Computed values

- TiN(111), with a full layer of F in the places of the next N, reaction F* + MoOCl4 → Cl* + MoOFCl3, 0.93 nm² cell: RPBE//r²SCAN+rVV10 (remark: r2SCAN+rVV10 missed its lab check on barriers; a lower path may exist; a structure isn't fully relaxed; its electronic state is in doubt; other bonds change too; the path was followed in a higher electronic state; the saddle may be that of another motion) ΔE$_{TS}$ (vs. separated reactants) 1.07 eV, highest barrier measured from an on-path minimum -0.09 eV